According to LDA, Zn5HgTe6 (space group P1) (remark: doubtful: it includes the strain energy of another functional's geometry) has an enthalpy of formation of -0.21 eV atom⁻¹.
According to PET-OMat-S (machine-learned potential), Co1 Pd1 (space group Pm-3m) has an enthalpy of formation of 0.19 eV atom⁻¹.
According to PBEsol, ZrAgGe (space group P4/nmm) has an enthalpy of formation of -0.53 eV atom⁻¹.
According to TM, Pd3 Sn1 (space group P6_3/mmc) (remark: doubtful: it includes the strain energy of another functional's geometry) has an enthalpy of formation of -0.56 eV atom⁻¹.
At the PBE level, As7 Cr6 Fe8 Ni8 (space group I-42m) shows an enthalpy of formation of -0.03 eV atom⁻¹.
At the rev-vdW-DF2 level, Cr1 O6 Pd2 (space group C2/m) (ferromagnetically ordered) shows an enthalpy of formation of -0.95 eV atom⁻¹.
At the PBEsol level, Cd7HgS7Se (space group R3m) shows an enthalpy of formation of -0.56 eV atom⁻¹.
According to r2SCAN+rVV10, Co1 Ni1 Si2 Ta2 (space group R-3m) has an enthalpy of formation of -0.06 eV atom⁻¹.
According to PBEsol, Ag5Co2S4Br (space group Imm2) has an enthalpy of formation of -0.07 eV atom⁻¹.
At the MACE-MPA-0 (machine-learned potential) level, Au1 Ni1 Sr2 (space group P6_3/mmc) shows an enthalpy of formation of -0.37 eV atom⁻¹.
According to HSE06+D3(BJ), In1 Sn1 Te1 (space group R-3m) (remark: doubtful: it includes the strain energy of another functional's geometry) has an enthalpy of formation of -0.22 eV atom⁻¹.
According to rev-vdW-DF2, ordered TiSnS0.5Se3.5 (space group P3m1) has an enthalpy of formation of -0.55 eV atom⁻¹.
According to PBEsol, Br5 Cl1 Cs2 Ti1 (space group I4mm) has an enthalpy of formation of -1.73 eV atom⁻¹.
At the MACE-MPA-0 (machine-learned potential) level, Co2 Fe1 Pt3 (space group Cm) (remark: doubtful) shows an enthalpy of formation of -0.04 eV atom⁻¹.
According to PBEsol, Ba1 Ge2 Pd1 Ru1 (space group I-4m2) has an enthalpy of formation of -0.59 eV atom⁻¹.
According to r2SCAN, Bi1 In4 P2 Sb1 (space group Pm) (Pm ordered phase, 83% dissimilar pairs) has an enthalpy of formation of -0.19 eV atom⁻¹.